Computed values

Compound & System & Theory & Remark & Result \\
\hline
amorphous phase of In-Ga-Zn-O with 1:1:2 cation stoichiometry & O atom (bonded to 2 Ga and 1 Zn; 3.66 Å from the defect) at interstitial H (charge +1; as a hydroxyl; nearest metals Ga at 2.4 Å, Zn at 2.6 Å, Zn at 2.8 Å, Ga at 2.8 Å and In at 3.0 Å) & r²SCAN & such values missed their lab check; a learned potential made the glass & ¹⁷O C_Q -3.99 MHz; EFG asymmetry parameter η 0.87 \\
a-In-Zn-O (cation ratio In:Zn = 1:3) & O atom (bonded to 3 In and 1 Zn at 1.99 to 2.38 Å), non-defective cell, melt-quench realization 2 & LAK on r2SCAN geometries & such values missed their lab check; a learned potential made the glass & ¹⁷O C_Q 1.44 MHz \\
amorphous phase of In-Ga-Zn-O with 4:2:3 cation stoichiometry & O atom (bonded to 3 In and 1 Zn at 2.06 to 2.21 Å), non-defective cell, melt-quench realization 5 & r2SCAN with semicore states & such values missed their lab check; a learned potential made the glass & ¹⁷O C_Q -1.97 MHz \\
amorphous InGaZnO₄ (a-InGaZnO₄) & O atom (bonded to 1 In and 3 Zn at 1.95 to 2.08 Å), non-defective cell, melt-quench realization 5 & HSE06 on r2SCAN geometries & such values missed their lab check; a learned potential made the glass; the sign means little, as η is near 1 & ¹⁷O C_Q -2.37 MHz \\
a-In-Ga-O (cation ratio In:Ga = 1:2) & O atom (bonded to 2 In and 1 Ga; 3.23 Å from the defect) at an O vacancy (charge 0; the missing O was bonded to 4 In; nearest metals In at 1.9 Å, In at 2.1 Å, In at 2.2 Å, Ga at 3.3 Å and In at 3.6 Å) & r²SCAN & such values missed their lab check; a learned potential made the glass & ¹⁷O C_Q 5.09 MHz; EFG asymmetry parameter η 0.49 \\
amorphous phase of In-Ga-Zn-O with 2:1:3 cation stoichiometry & O atom (bonded to 2 In, 1 Ga and 1 Zn; to 2 In and 1 Ga without the defect; 3.66 Å from the defect) at an O vacancy holding one H (charge -1; as H on metal; the missing O was bonded to 2 In and 2 Zn; nearest metals Zn at 1.9 Å, In at 1.9 Å, Zn at 2.3 Å, In at 2.6 Å and Zn at 3.7 Å) & HSE06 on r2SCAN geometries & such values missed their lab check; a learned potential made the glass; it may ionize in a larger cell; metals trap two of the electrons, and in HSE06 such forms are almost never as stable as charge +1 & ¹⁷O C_Q -2.94 MHz \\
amorphous phase of In-Ga-Zn-O with 4:1:1 cation stoichiometry & O atom (bonded to 2 In and 1 Ga; 2.60 Å from the defect) at an O vacancy (charge +2; the missing O was bonded to 2 In, 1 Ga and 1 Zn; nearest metals Ga at 2.3 Å, In at 2.3 Å, In at 2.5 Å, Zn at 2.7 Å and In at 3.6 Å) & HSE06 on r2SCAN geometries & such values missed their lab check; a learned potential made the glass; includes a lasting rearrangement of the glass & ¹⁷O C_Q 5.26 MHz \\
amorphous In-Zn oxide (In:Zn = 1:1) & O atom (bonded to 2 In and 2 Zn at 1.95 to 2.19 Å), defect-free, quenched sample 4 & HSE06 on r2SCAN geometries & such values missed their lab check; a learned potential made the glass & ¹⁷O C_Q -2.89 MHz \\
amorphous phase of In-Ga-Zn-O with 1:1:4 cation stoichiometry & O atom (bonded to 1 In, 1 Ga and 1 Zn; 3.94 Å from the defect) at an O vacancy (charge 0; the missing O was bonded to 1 In, 1 Ga and 1 Zn; nearest metals Ga at 1.4 Å, Zn at 1.5 Å, In at 2.8 Å, Ga at 3.3 Å and Zn at 3.5 Å) & HSE06 on r2SCAN geometries & such values missed their lab check; a learned potential made the glass & ¹⁷O C_Q 5.34 MHz \\
amorphous In-Zn oxide (In:Zn = 1:2) & O atom (bonded to 1 In and 3 Zn; 3.44 Å from the defect) at an O vacancy holding two H (charge +2; as one H on metal and a hydroxyl; the missing O was bonded to 2 In and 2 Zn; nearest metals Zn at 1.9 Å, In at 2.0 Å, In at 2.3 Å, Zn at 3.0 Å and Zn at 3.5 Å) & r²SCAN & such values missed their lab check; a learned potential made the glass; the sign means little, as η is near 1 & ¹⁷O C_Q 2.61 MHz; EFG asymmetry parameter η 0.93 \\
a-In-Ga-O (cation ratio In:Ga = 3:1) & O atom (bonded to 2 In and 1 Ga; 2.66 Å from the defect) at an O vacancy holding two H (charge +2; as one H on metal and a hydroxyl; the missing O was bonded to 2 In and 2 Ga; nearest metals Ga at 2.0 Å, In at 2.2 Å, Ga at 2.2 Å, In at 2.7 Å and Ga at 3.4 Å) & LAK on r2SCAN geometries & such values missed their lab check; a learned potential made the glass & ¹⁷O C_Q 3.76 MHz \\
amorphous In₂O₃ (a-In₂O₃) & O atom (neighbours In at 2.05 Å (which has 4 O), In at 2.14 Å (4 O), In at 2.24 Å (6 O), In at 2.51 Å (6 O); 1.92 Å from the defect) at an O vacancy holding one H (charge -1; as H on metal; the missing O was bonded to 3 In; nearest metals In at 1.8 Å, In at 1.9 Å, In at 2.2 Å, In at 3.5 Å and In at 3.5 Å) & r²SCAN & such values missed their lab check; a learned potential made the glass; it may ionize in a larger cell; metals trap two of the electrons, and in HSE06 such forms are almost never as stable as charge +1 & ¹⁷O C_Q 3.90 MHz; EFG asymmetry parameter η 0.33 \\
amorphous In-Ga oxide (In:Ga = 1:1) & O atom (bonded to 1 In and 2 Ga; 3.98 Å from the defect) at an O vacancy holding one H (charge +1; as H on metal; the missing O was bonded to 3 In; nearest metals In at 2.0 Å, In at 2.1 Å, In at 2.5 Å, Ga at 3.2 Å and In at 3.5 Å) & LAK on r2SCAN geometries & such values missed their lab check; a learned potential made the glass & ¹⁷O C_Q 5.92 MHz \\
amorphous phase of In-Ga-Zn-O with 5:1:6 cation stoichiometry & O atom (bonded to 2 In and 2 Zn; 3.01 Å from the defect) at an O vacancy holding two H (charge 0; as two H on metals; the missing O was bonded to 1 In, 1 Ga and 1 Zn; nearest metals Zn at 1.9 Å, Ga at 1.9 Å, In at 2.3 Å, Zn at 3.4 Å and Zn at 3.5 Å) & LAK on r2SCAN geometries & such values missed their lab check; a learned potential made the glass & ¹⁷O C_Q 2.86 MHz \\
a-In-Zn-O (cation ratio In:Zn = 5:1) & O atom (bonded to 4 In at 2.13 to 2.24 Å), non-defective cell, melt-quench realization 2 & r²SCAN & such values missed their lab check; a learned potential made the glass & ¹⁷O C_Q 2.03 MHz; EFG asymmetry parameter η 0.86 \\
amorphous In-Zn oxide (In:Zn = 1:5) & O atom (bonded to 4 Zn; 3.74 Å from the defect) at interstitial H (charge -1; as a hydroxyl; nearest metals Zn at 2.3 Å, Zn at 2.3 Å, In at 2.5 Å, Zn at 2.6 Å and Zn at 2.6 Å) & r²SCAN & such values missed their lab check; a learned potential made the glass; it may ionize in a larger cell; metals trap two of the electrons, and in HSE06 such forms are almost never as stable as charge +1; includes a lasting rearrangement of the glass & ¹⁷O C_Q -2.33 MHz; EFG asymmetry parameter η 0.19 \\
a-Ga-Zn-O (cation ratio Ga:Zn = 1:1) & O atom (bonded to 1 Ga and 3 Zn at 1.89 to 2.08 Å), non-defective cell, melt-quench realization 1 & r2SCAN with semicore states & such values missed their lab check; a learned potential made the glass; the sign means little, as η is near 1 & ¹⁷O C_Q -3.10 MHz \\
amorphous phase of In-Ga-Zn-O with 3:1:1 cation stoichiometry & O atom (bonded to 3 In and 1 Zn; 3.73 Å from the defect) at interstitial H (charge -1; as a hydroxyl; nearest metals In at 2.6 Å, In at 2.6 Å, In at 3.2 Å, Ga at 3.3 Å and Zn at 3.7 Å) & HSE06 on r2SCAN geometries & such values missed their lab check; a learned potential made the glass; metals trap two of the electrons, and in HSE06 such forms are almost never as stable as charge +1 & ¹⁷O C_Q -1.67 MHz \\
amorphous Ga₂O₃ (a-Ga₂O₃) & O atom (bonded to 3 Ga at 1.90 to 1.93 Å) (the lower in coupling of 2 such), non-defective cell, melt-quench realization 2 & HSE06 on r2SCAN geometries & such values missed their lab check; a learned potential made the glass & ¹⁷O C_Q 5.88 MHz \\
amorphous phase of In-Ga-Zn-O with 2:1:1 cation stoichiometry & O atom (bonded to 2 In and 1 Ga; 2.61 Å from the defect) at interstitial H (charge -1; as H on metal; nearest metals In at 1.8 Å, In at 1.9 Å, Ga at 2.8 Å, In at 3.4 Å and Ga at 3.5 Å) & r²SCAN & such values missed their lab check; a learned potential made the glass; usually not the lowest form at this charge; the sign means little, as η is near 1 & ¹⁷O C_Q 4.81 MHz; EFG asymmetry parameter η 0.91 \\
amorphous phase of In-Ga-Zn-O with 2:3:1 cation stoichiometry & O atom (of a hydroxyl; neighbours Ga at 1.93 Å (which has 4 O), In at 2.17 Å (6 O); H at 0.986 Å; 0.99 Å from the defect) at interstitial H (charge -1; as a hydroxyl; nearest metals Ga at 2.4 Å, In at 2.6 Å, Ga at 2.6 Å, In at 3.0 Å and Zn at 3.1 Å) & LAK on r2SCAN geometries & such values missed their lab check; a learned potential made the glass; metals trap two of the electrons, and in HSE06 such forms are almost never as stable as charge +1 & ¹⁷O C_Q 6.69 MHz; EFG asymmetry parameter η 0.50 \\
a-In-Zn-O (cation ratio In:Zn = 2:1) & O atom (bonded to 3 In and 1 Zn at 2.02 to 2.24 Å), non-defective cell, melt-quench realization 1 & LAK on r2SCAN geometries & such values missed their lab check; a learned potential made the glass & ¹⁷O C_Q -1.89 MHz \\
amorphous In-Ga-Zn oxide (In:Ga:Zn = 2:1:2) & O atom (bonded to 3 In; 3.59 Å from the defect) at an O vacancy holding one H (charge +1; as H on metal; the missing O was bonded to 1 In, 1 Ga and 1 Zn; nearest metals Ga at 1.6 Å, Zn at 2.0 Å, In at 2.4 Å, Zn at 3.5 Å and Zn at 3.7 Å) & r²SCAN & such values missed their lab check; a learned potential made the glass & ¹⁷O C_Q 3.22 MHz; EFG asymmetry parameter η 0.35 \\
amorphous phase of In-Ga-Zn-O with 2:2:1 cation stoichiometry & O atom (bonded to 2 In and 1 Ga; 2.56 Å from the defect) at interstitial H (charge -1; as H on metal; nearest metals In at 1.8 Å, Ga at 1.9 Å, Zn at 3.3 Å, In at 3.4 Å and In at 3.4 Å) & HSE06 on r2SCAN geometries & such values missed their lab check; a learned potential made the glass; usually not the lowest form at this charge; includes a lasting rearrangement of the glass & ¹⁷O C_Q 5.61 MHz \\
amorphous In-Ga-Zn oxide (In:Ga:Zn = 5:1:3) & O atom (bonded to 4 In at 2.11 to 2.27 Å), defect-free, quenched sample 2 & r²SCAN & such values missed their lab check; a learned potential made the glass & ¹⁷O C_Q 0.85 MHz; EFG asymmetry parameter η 0.74 \\
amorphous In-Ga-Zn oxide (In:Ga:Zn = 1:3:6) & O atom (bonded to 1 In, 1 Ga and 2 Zn; 2.69 Å from the defect) at an O vacancy holding two H (charge +2; as one H on metal and a hydroxyl; the missing O was bonded to 1 In, 1 Ga and 2 Zn; nearest metals Ga at 1.9 Å, Zn at 2.0 Å, Zn at 2.2 Å, In at 3.1 Å and Ga at 3.5 Å) & HSE06 on r2SCAN geometries & such values missed their lab check; a learned potential made the glass & ¹⁷O C_Q -3.16 MHz \\
amorphous In-Ga-Zn oxide (In:Ga:Zn = 1:3:2) & O atom (bonded to 2 Ga and 1 Zn at 1.81 to 1.97 Å), defect-free, quenched sample 7 & r2SCAN with semicore states & such values missed their lab check; a learned potential made the glass & ¹⁷O C_Q 5.74 MHz \\